First-principles data

Mn2CrVSe6 in R3 was studied in r²SCAN, where its V NQCC (absolute value) equals 1.03 MHz and its frequency of the uppermost V NQR line equals 0.221 MHz. Within r2SCAN+SOC, C38H38O2 in P-1 is found to have a valence-band spin splitting of 0.00 meV, a coefficient α of the SOC-induced valence-band spin splitting of 0.00 eV Å, a conduction-band spin splitting Δc of 0.00 meV and a CB spin-splitting coefficient α of 0.00 eV Å.